Task: estimate the GGA-PBEsol result for perovskite SrTiO3 with 1 Sr replaced by Ca in a supercell of 8 formula units (stress-free, space group P1, pseudocubic axes a ≤ b ≤ c, single domain at 0 K and fixed strain) (remark: the same calculation in r2SCAN+rVV10 missed its lab check; a very soft mode makes the permittivity uncertain along one axis; functionals disagree on whether it's polar; the cell is polar, so this may be a frozen ferroelectric's response; omits the quantum motion that keeps real SrTiO3 non-polar).
Answer: lowest principal static permittivity 150, middle principal static permittivity 308 and highest principal static permittivity 800

Task: estimate the r²SCAN+rVV10 with PBEsol's Born charges and ε∞ result for perovskite SrTiO3 with 6 Ti replaced by Hf in a supercell of 8 formula units (one quasi-random cell, stress-free, space group P21, pseudocubic axes a ≤ b ≤ c, single domain at 0 K and fixed strain) (remark: this method missed its lab check; the cell is polar, so this may be a frozen ferroelectric's response; omits the quantum motion that keeps real SrTiO3 non-polar).
Answer: lowest principal static permittivity 29.8, middle principal static permittivity 35.5 and highest principal static permittivity 46.9

Q: What does DFT-LDA give for rutile-type TiO2 with 7 Ge substituted for Ti per 8 formula units (one quasi-random cell, stress-free, space group Immm, the ideal rutile cell's axes a ≤ b, single domain at 0 K and fixed strain) (remark: the same calculation in r2SCAN+rVV10 missed its lab check; undoped rutile TiO2 comes out much too soft)?
A: The lowest principal static permittivity is 13.9, the middle principal static permittivity is 17.8 and the highest principal static permittivity is 22.0.

Task: estimate the GGA-PBEsol result for perovskite SrTiO3 ((110) film at -2% biaxial strain, space group Imm2, pseudocubic axes a ≤ b, single domain at 0 K and fixed strain) (remark: the same calculation in r2SCAN+rVV10 missed its lab check; functionals disagree over twofold along one direction; functionals disagree on whether it's polar; the cell is polar, so this may be a frozen ferroelectric's response; omits the quantum motion that keeps real SrTiO3 non-polar).
Answer: lowest principal static permittivity 139, middle principal static permittivity 338 and highest principal static permittivity 510

Q: What does r²SCAN+rVV10 with PBEsol's Born charges and ε∞ give for perovskite BaTiO3 with 3 Ti replaced by Hf in a supercell of 8 formula units (one quasi-random cell, stress-free, space group Cm, pseudocubic axes a ≤ b ≤ c, single domain at 0 K and fixed strain) (remark: this method missed its lab check; the cell is polar, so this may be a frozen ferroelectric's response)?
A: The lowest principal static permittivity is 35.2, the middle principal static permittivity is 43.3 and the highest principal static permittivity is 44.3.

Q: What does GGA-PBEsol give for SrZrO3 with the perovskite structure ((110) film at -2% biaxial strain, space group Pnma, pseudocubic axes a ≤ b, single domain at 0 K and fixed strain) (remark: not checked against measurements)?
A: The lowest principal static permittivity is 28.1, the middle principal static permittivity is 30.2 and the highest principal static permittivity is 36.1.

Task: estimate the GGA-PBEsol result for rutile TiO2 with 1 Ti replaced by Al and 1 O by F in a supercell of 8 formula units (lowest arrangement found, (101) film clamped to the lattice of IrO2, space group P1, the ideal rutile cell's axes, single domain at 0 K and fixed strain) (remark: the same calculation in r2SCAN+rVV10 missed its lab check; for one orientation of the dopants; undoped rutile TiO2 comes out much too soft).
Answer: lowest principal static permittivity 72.6, middle principal static permittivity 93.7 and highest principal static permittivity 152

Q: What does DFT-LDA give for Be-doped rock-salt MgO (2 Be replacing Mg in 16 formula units) (one quasi-random cell, (111) film at 0% biaxial strain, space group Cm, pseudocubic axes a ≤ b ≤ c, single domain at 0 K and fixed strain) (remark: the same calculation in r2SCAN+rVV10 missed its lab check; r2SCAN+rVV10 misses the rise in permittivity seen in real (Be,Mg)O films)?
A: The lowest principal static permittivity is 9.20, the middle principal static permittivity is 9.99 and the highest principal static permittivity is 10.4.

Q: What does GGA-PBEsol give for LaScO3 with the perovskite structure ((111) film at +2% biaxial strain, space group P21/c, pseudocubic axes a ≤ b ≤ c, single domain at 0 K and fixed strain) (remark: not checked against measurements)?
A: The lowest principal static permittivity is 31.1, the middle principal static permittivity is 33.4 and the highest principal static permittivity is 37.5.

Q: What does DFT-LDA give for rutile TiO2 with 2 Al for Ti and 1 O vacancy in 8 formula units (lowest arrangement found, (101) film clamped to the lattice of IrO2, space group P1, the ideal rutile cell's axes, single domain at 0 K and fixed strain) (remark: the same calculation in r2SCAN+rVV10 missed its lab check; undoped rutile TiO2 comes out much too soft)?
A: The lowest principal static permittivity is 28.1, the middle principal static permittivity is 35.6 and the highest principal static permittivity is 69.8.

Task: estimate the DFT-LDA result for TiO2 in its rutile form ((111) film strained 25% of the way to the lattice of IrO2, space group C2/m, the ideal rutile cell's axes a ≤ b, single domain at 0 K and fixed strain) (remark: the same calculation in r2SCAN+rVV10 missed its lab check; undoped rutile TiO2 comes out much too soft).
Answer: lowest principal static permittivity 141, middle principal static permittivity 289 and highest principal static permittivity 414

Q: What does GGA-PBEsol give for rutile TiO2 with 1 Ti replaced by Gd and 1 O by F in a supercell of 8 formula units (lowest arrangement found, stress-free, space group P1, the ideal rutile cell's axes a ≤ b, single domain at 0 K and fixed strain) (remark: the same calculation in r2SCAN+rVV10 missed its lab check; the cell is polar, so this may be a frozen ferroelectric's response; undoped rutile TiO2 comes out much too soft)?
A: The lowest principal static permittivity is 16.8, the middle principal static permittivity is 50.8 and the highest principal static permittivity is 59.0.

Q: What does DFT-LDA give for TiO2 in its rutile form ((111) film strained 25% of the way to the lattice of MoO2, space group C2/c, the ideal rutile cell's axes a ≤ b, single domain at 0 K and fixed strain) (remark: the same calculation in r2SCAN+rVV10 missed its lab check; undoped rutile TiO2 comes out much too soft)?
A: The lowest principal static permittivity is 134, the middle principal static permittivity is 186 and the highest principal static permittivity is 351.

Task: estimate the GGA-PBEsol result for rutile-phase TiO2 containing 2 Ga in place of Ti and 1 vacant O site per 8 formula units (lowest arrangement found, (110) film clamped to the lattice of RuO2, space group P1, the ideal rutile cell's axes a ≤ b, single domain at 0 K and fixed strain) (remark: the same calculation in r2SCAN+rVV10 missed its lab check; for one orientation of the dopants; the cell is polar, so this may be a frozen ferroelectric's response; undoped rutile TiO2 comes out much too soft).
Answer: lowest principal static permittivity 55.8, middle principal static permittivity 69.1 and highest principal static permittivity 95.1